DFT results

* monoclinic HfO2(010) between TiN(001) electrodes, N atom (bonded to 6 Ti at 2.02 to 2.16 Å; 3.4 Å from the defect's centre; 2.1 Å into the electrode from the electrode's outer plane) at interstitial H (3.1 Å into the electrode from the electrode's outer plane) in a stack: LAK ΔSCF on r2SCAN geometries (remark: atoms' shifts narrowly missed their lab check; one small model of the interface; the stack has a lower, rebuilt form) binding energy of the nitrogen 1s core level from the Fermi energy, calibrated using one experimental line 397.15 eV, N 1s CLS vs. the average BE in the defect-free electrode interior 0.18 eV
* elementary step CH2C(CH)N* → CH2C(C)N* + H* on Si-terminated MoSi2(10-11) (hexagonal phase): rev-vdW-DF2 (remark: not checked against measurements) reaction energy relative to isolated adsorbed species, without coadsorbate interactions 0.29 eV
* first intermediate in the aqueous cleavage of the Si-N bond of Si(NH2)2(OH)-NHSiH3 (a cluster model of silicon nitride) by acid hydrolysis with H3O⁺, no further explicit waters, etchant at 1 mol/L, associative path; at this point: adduct: ωB97M-V/SMD//B3LYP-D4 WBI(Si–N_leaving) 0.78, IAO partial charge of the central Si 1.81 e, q_IAO(leaving N) -1.19 e
* interstitial H near the interface of Al2O3 on Al0.25Ga0.75N(0001), 3.8 Å into the amorphous Al2O3 from interface 1, the Ga face, (0001), of Al0.25Ga0.75N against Al2O3, bonded to 1 O at charge +1, bonded to 2 Al at charge -1: HISS (remark: one site in one model; one charge is only metastable; its depth differs with its charge; the same calculation in HSE06 missed its lab check) +1/0 CTL relative to the Al0.25Ga0.75N VBM 5.23 eV
* MoCl5 adsorbed on Si-terminated Mo3Si(110): r2SCAN+rVV10//rev-vdW-DF2 (remark: the same calculation in rev-vdW-DF2 missed its lab check) surface binding energy of the adsorbate, E_b (negative if bound) -3.90 eV, formation energy (reference species: Mo(s), HCl(g), H2(g)) -4.67 eV
* Pca2₁ Hf0.5Zr0.5O2 with 6.25% Si on the cation sites, (001) film at -2% biaxial strain, one quasi-random Hf15Zr15Si2O64 cell, uniform polarization reversal with oxygen crossing the cation planes, through Pbcm: LDA (remark: not checked against measurements) polarisation switching barrier 137.1 meV per formula unit, energy of the polarization-reversed state with respect to the starting state, for a fixed dopant arrangement 1.1 meV per formula unit, spontaneous polarisation along c, taken as half the switched charge 77.9 μC/cm2
* *CH3CH(C)NCHCNC(CH2)CH2 → *CH3CH(C)NCHCNC(CH)CH2 + *H over Ni(111): rev-vdW-DF2 (remark: not checked against measurements) reaction energy relative to isolated adsorbed species, without coadsorbate interactions 0.52 eV
* bare (110)-oriented tungsten surface, C atom (bonded to H, O and 2 C) of intact adsorbed iPrOH, coverage 0.88 per nm²: RPBE ΔSCF on r2SCAN+rVV10 geometries (remark: not checked against measurements) core-level C 1s binding-energy shift (relative to C bonded to H, O and 2 C in gaseous iPrOH, after adding the adsorbate-free surface's work function) -0.70 eV